Calculated properties

The reaction O-H* + MoOF4 → O-MoOF3* + HF at a full inhibitor layer of (dimethylamino)trimethylsilane (bound by SiMe3(NMe2) + H* → SiC3H9* + C2H7N; 2.8 per nm²) on amorphous SiO<sub>2</sub> with 4.1 OH/nm² (at a gas pressure of 10 Pa, in a 1.45 nm² simulation cell) was studied in transition-state theory on r²SCAN+rVV10 (remark: not checked against measurements; an unconfirmed saddle; one patch of a glass that a learned potential made; the slab has a lower form; with estimated vibrations), where its log10 of the prefactor of the reaction from the adsorbed state in s⁻¹ (400 °C) equals 10.8 and its log10 of the rate constant of the reaction from the adsorbed state in s⁻¹ (400 °C) equals 1.2.